2H-AlN, neutral aluminum vacancy defect, 36-atom supercell at -0.5% equibiaxial strain parallel to (0001), N-rich growth conditions; PBEsol+D3 (remark: doubtful: it includes the strain energy of another functional's geometry); defect formation energy: 6.46 eV